Calculations on Ga on Hf's site in HfZrO4 (Pc) (polar orthorhombic phase, Hf and Zr in alternate (001) planes, charge -2, spin 1/2, about C1 symmetry, nucleus: Zr with 7 O at 2.01 to 2.29 Å, 3.46 Å from the atom with the most spin) with HSE06 hybrid DFT (remark: this charge is never the stable one; the isotropic part is numerically unsure by about 3 MHz; the isotropic part lacks core polarization) yield an a_iso(⁹¹Zr) of -3.73 MHz. Calculations on a vacancy of Zr in monoclinic ZrO2 (P21/c) (charge -3, spin 1/2, about C1 symmetry, nucleus: Zr with 7 O at 2.04 to 2.29 Å, 2.06 Å from the atom with the most spin) with HSE06 hybrid DFT (remark: this charge is never the stable one; the isotropic part is numerically unsure by about 3 MHz; the isotropic part lacks core polarization) yield an a_iso(⁹¹Zr) of 11.3 MHz.